crystal & symmetry & case & theory & result \\
\hline
ThGeTe & I4/mmm & - & r2SCAN+D4 & least plasma energy over polarisations 1.65 eV; plasmonic quality −ε1/ε2 at 633 nm 0.00; reflectance at 633 nm 33 %; share of sunlight that a flat surface absorbs 55 %; transmittance of daylight through a film 10 nm thick 35 % \\
Th2Au & I4/mcm & - & phonons alone in r2SCAN, at 300 K & mean free path of electrons at 300 K 2.5 nm \\
BaRu$_2$Sb$_2$ & I4/mmm & - & DFT (PBEsol) & magnetic moment 0.0 μB per atom \\
dipotassium magnesium dicarbonate & R$\bar{3}$m & temperature: 300 & Boltzmann equation in r2SCAN & mean lattice thermal conductivity in r2SCAN at 300 K 2.62 W/(m K); lattice thermal conductivity in its worst direction at 300 K by the Boltzmann equation in r2SCAN 1.68 W/(m K); ratio of the best direction's lattice thermal conductivity to the worst's at 300 K by the Boltzmann equation in r2SCAN 1.83; mean width of the phonons, as a share of their frequency, at 300 K by the Boltzmann equation in r2SCAN 3.8 %; share of the lattice thermal conductivity that is tunnelling between modes at 300 K by the Boltzmann equation in r2SCAN 15 % \\
GdTa3H8 & Pm-3m & element: H & a learned potential, harmonic, on a structure that the potential relaxed and DFT didn't & lowest optical phonon at Γ (negative if imaginary) by a learned potential 107 cm⁻¹; highest phonon at Γ without the LO shift by a learned potential 1389 cm⁻¹; lowest phonon among the waves that double the cell (negative if imaginary) by a learned potential 70 cm⁻¹; most imaginary phonon (negative, or 0 if there is none) by a learned potential 0 cm⁻¹; top of the phonon spectrum by a learned potential 1437 cm⁻¹; mean phonon frequency by a learned potential 865 cm⁻¹ \\
BaAu2GeS4 & I222 & - & hybrid DFT (HSE06) & theoretical least direct gap 1.70 eV \\
ScHBrF & Cmc2$_1$ & - & HSE06+D3 & theoretical least direct gap 4.44 eV; density 4.07 g/cm³; energy above competing phases 137 meV/atom \\
Al$_2$BP$_3$O$_{12}$ & C2 & - & DFT (r2SCAN) & density 2.10 g/cm³; cohesive energy 5.90 eV/atom \\